According to SevenNet-l3i5 (machine-learned potential), Y4SeS3Te2 (space group C2) has a bulk modulus K of 42 GPa. According to PET-OMat-S (machine-learned potential), Ga3Al2Bi3Sb2 (space group C2) has a bulk modulus K of 40 GPa. At the PBEsol level, LaSc2NO2 (space group P-3m1) shows a bulk modulus K of 177 GPa. According to PBEsol, PbSi3CGe3 (space group Amm2) has a bulk modulus K of 75 GPa. At the PBEsol level, TiFeIrIn (space group F-43m) shows a bulk modulus K of 213 GPa. At the PBEsol level, La2NiCuC (space group P4/mmm) shows a bulk modulus K of 92 GPa. According to PET-OMAD-S (machine-learned potential), Mg3Hf5ZrN3 (space group Cm) has a bulk modulus K of 104 GPa. According to PET-OMat-S (machine-learned potential), InGa4AsP4 (space group R3m) has a bulk modulus K of 67 GPa. At the PBEsol level, MoCr7 (space group I4/mmm) shows a bulk modulus K of 278 GPa. At the r²SCAN level, Ga2BiSb (space group P-4m2) shows a bulk modulus K of 48 GPa. At the PBEsol level, InAlB2N4 (space group Pm) shows a bulk modulus K of 237 GPa. At the PET-OMat-S (machine-learned potential) level, Ta3CrMo2 (space group P4/mmm) shows a bulk modulus K of 218 GPa. According to PET-OMat-S (machine-learned potential), ZrIrGa5 (space group P4/mmm) has a bulk modulus K of 109 GPa. At the PBEsol level, ordered PtGe0.5Si0.5 (space group Fm-3m) shows a bulk modulus K of 188 GPa. At the PBEsol level, NaLa2TaS5O (space group P1) shows a bulk modulus K of 46 GPa. According to PET-MAD-S 1.6 (machine-learned potential), WIrGe (space group F-43m) has a bulk modulus K of 208 GPa. At the HISS level, BaGa2Te4 (space group P4/nbm) shows a bulk modulus K of 24 GPa. At the MACE-MPA-0 (machine-learned potential) level, LiIr2Ge2 (space group I4/mmm) shows a bulk modulus K of 105 GPa. At the PBEsol level, GaNbO4 (space group P21212) shows a bulk modulus K of 180 GPa. According to PBEsol, Li3AgCl4 (space group I-42m) has a bulk modulus K of 27 GPa. At the SevenNet-0 (machine-learned potential) level, EuPd2Pt2Ag (space group Imm2) shows a bulk modulus K of 131 GPa. According to MACE-MPA-0 (machine-learned potential), Ag4Cu4BiSb3 (space group P-43m) has a bulk modulus K of 68 GPa. According to PET-OMat-S (machine-learned potential), Hf4Ga3Si5 (space group Cm) has a bulk modulus K of 119 GPa. According to PBEsol, ScPdAu4 (space group C2/m) has a bulk modulus K of 164 GPa. According to PET-MAD-S 1.6 (machine-learned potential), Pd8Ga (space group I4/mmm) has a bulk modulus K of 168 GPa. According to PBEsol, ordered TiGe0.5Si0.5 (space group Amm2) has a bulk modulus K of 117 GPa. According to PBEsol, Hg4Sn3PbS4 (space group P3m1) has a bulk modulus K of 29 GPa. According to SOGGA, ZnHg2Te3 (space group I-4m2) has a bulk modulus K of 46 GPa. According to PBEsol, YTaO4 (space group Cmc21) has a bulk modulus K of 108 GPa. At the PET-OMat-S (machine-learned potential) level, K4Rb2Au4BrCl (space group I-4m2) shows a bulk modulus K of 14 GPa. According to PBEsol, LiCa2La3Co3Cu3 (space group C2) has a bulk modulus K of 48 GPa. According to PBEsol, Ba2CaTe3 (space group P-3m1) has a bulk modulus K of 35 GPa.